{"formula": "HfO₄Zr", "sg": "Pc", "case": "V_O-Hᵢ associate, O site, CN = 1 Hf + 2 Zr, ⟨d⟩ = 2.11 Å, M = 1 μB (q = -2) and 0 μB (q = -3)", "xc": "DD-r2SCAN", "ΔQ in the one-dimensional configuration coordinate diagram (-2/-3) [amu^½ Å]": 3.98, "maximum atomic displacement between charge states -2 and -3 [Å]": 0.38}